Calculated properties

compound, space group, case, method, remark, result
Li2TaNbO6, R3, -, DFT-PBEsol, -, atomic volume 10.5 A^3/atom
monoclinic Sr2ScTaO6, "C2/c, monoclinic", -, MACE-MPA-0 (machine-learned potential), without LO-TO splitting, highest-frequency Γ mode without LO–TO splitting 790 cm-1
tetragonal Zr2NSe, "P4/mmm, tetragonal", -, SevenNet-0 (machine-learned potential), -, atomic volume 16.3 A^3/atom
hexagonal TaN, "P63/mmc, hexagonal", -, DFT-r2SCAN, -, frequency of the lowest Γ-point optical mode (negative values denote imaginary frequencies) 119.2 cm-1
trigonal ordered CuGa0.5Al0.5O2, "P-3m1, trigonal", -, DFT-PBE, doubtful, hole effective mass (harmonic mean over directions) 4.228 m_e
hexagonal TiGeC2, "P63mc, hexagonal", +1.6% biaxial strain parallel to (0001), DFT (LDA), -, frequency of the lowest Γ-point optical mode (negative values denote imaginary frequencies) 84.85 cm-1
orthorhombic PtPdNi2, "Pmmm, orthorhombic", -, DFT-PBE, -, electronic density of states near the Fermi level (within about 0.2 eV) 1.509 states/eV per atom; mean Fermi velocity ⟨vF⟩ 2.484 10⁵ m/s; spin polarization around the Fermi energy -65.79 %; maximum atom-resolved spin moment 0.765 μ_B
monoclinic ordered Zr0.25Ti0.75Si, "Pm, monoclinic", -, PET-MAD-S 1.6 (machine-learned potential), -, frequency of the lowest Γ-point optical mode (negative values denote imaginary frequencies) 157.2 cm-1
orthorhombic ordered In0.5Ga0.5P0.5As0.5, "Pmm2, orthorhombic", -, DFT-PBE, -, atomic volume 25.0 A^3/atom
SrCu2S2, I4/mmm, on the lattice of BaCu2S2, PET-OMat-S (machine-learned potential), -, C44 7.10 GPa; Poisson's ratio from the Hill-averaged bulk and shear moduli 0.355
trigonal ordered ZnS0.5Se0.5, "P3m1, trigonal", +3% biaxial strain parallel to (0001), rVV10, -, theoretical smallest valence-to-conduction band gap at the same k-point 1.137 eV
trigonal AuAg2Cd, "P3m1, trigonal", -, PET-OMat-S (machine-learned potential), -, frequency of the lowest Γ-point optical mode (negative values denote imaginary frequencies) 41.64 cm-1